First-principles data

When Cu2ZnSnO4 in C2/c is calculated with r2SCAN+rVV10, the volume is 12 Å³/atom.

When AgGa2As in I4/mcm, no. 140 is calculated with r2SCAN+rVV10, the net moment is 0.0 μB/atom.

When MgSb2S4 in Pnma is calculated with GLLB-SC, the theoretical excess of the least direct gap over the band gap in GLLB-SC is 0.00 eV.

We ran r2SCAN+rVV10 on Hg4ThSe7 in C2, no. 5 and found that its net moment is 0.0 μB/atom.

When HfAlC in Pmma is calculated with PBEsol, the energy of formation is -0.6 eV/atom.

We ran r2SCAN+U on Fe2TiO5 in C2 and found that its density is 4.80 g/cm³. As measured, Fe2TiO5 (pseudobrookite, Cmcm) has a density of 4.39 g/cm³.

When SrZnS2 in Pmn2_1, no. 31 is calculated with r2SCAN, the density is 3.79 g/cm³ and the cohesive energy is 3.95 eV/atom.

When Ti2Ni3Bi3 in P21/m is calculated with r2SCAN+rVV10, the energy of formation is -0.2 eV/atom.

When Ni2HfZrS6 in R-3m, no. 166 is calculated with r2SCAN+rVV10, the largest atomic moment is 0.79 μB, the magnetisation is 0.00 T, the size of the spin polarisation at Fermi level is 0.00 % and the lead of parallel spins over the best other order is -6 meV per magnetic atom.

We ran r2SCAN on Ba2FeCo3As4 in Cm, no. 8 and found that its density is 6.53 g/cm³, its energy above competing phases is 28 meV/atom, its cohesive energy is 4.08 eV/atom and its states at Fermi level is 0.48 per eV per atom.

When indium bismuthide (InBi) in Pnnm, no. 58 is calculated with r2SCAN+rVV10, the energy of formation is 0.0 eV/atom.

We ran r2SCAN+U on iron tetrafluoride (FeF4) in I4_1/amd, no. 141 and found that its volume is 14 Å³/atom.

When ZnWN2 in P6_3mc, no. 186 is calculated with r2SCAN, the volume is 11 Å³/atom.

When iron orthotitanate (Fe2TiO4) in C2/m, no. 12 is calculated with r2SCAN+U, the shear modulus is 40 GPa and the Young's modulus is 113 GPa.

We ran r2SCAN+rVV10 on Zn3NiTe5 in Cmc2_1, no. 36 and found that its net moment is 0.0 μB/atom.

When Cu2NiO3 in P-1 is calculated with r2SCAN+U+rVV10, the theoretical band gap is 1.2 eV.

We ran a photovoltaic cell's simulation (drift-diffusion, with HSE06's gap and AMSET on r2SCAN's bands) on CdZn4Te5 in R3m, no. 160 (light: 520, lifetime: 1, gap: HSE06, bands: semilocal) and found that its cell efficiency under the laser at 520 nm is 46.6 %, its open-circuit voltage under the laser at 520 nm is 1.33 V, its short-circuit current per watt under the laser at 520 nm is 416 mA/W and its fill factor under the laser at 520 nm is 85 %.

We ran r2SCAN+rVV10 on TbTm4OsTe4 in P2_1/m, no. 11 and found that its energy of formation is -1.3 eV/atom.

When CoGa2VTe6 in P2_1/m, no. 11 is calculated with r2SCAN+rVV10, the theoretical band gap is 0.0 eV.

We ran r2SCAN+U+rVV10 on MnFe2O4 in P3m1 and found that its bulk modulus is 103 GPa. When MnFe2O4 (spinel, Fd-3m) is measured, the bulk modulus is 185 GPa.

We ran r2SCAN on the (112) Mn3Al surface in I4/mmm, no. 139 and found that its work function is 4.6 eV.

When Li2AcV2O6 in P4/mmm, no. 123 is calculated with r2SCAN, the shear modulus is 98 GPa and the Young's modulus is 249 GPa.

We ran r2SCAN on the (10-1) surface of aluminum phosphate (AlPO4) in P2, no. 3 and found that its ionization energy is 6.5 eV.

We ran r2SCAN on CrMn2Pd in Fm-3m and found that its largest atomic moment is 3.98 μB, its magnetisation is 0.95 T, its size of the spin polarisation at Fermi level is 15 % and its lead of parallel spins over the best other order is -450 meV per magnetic atom.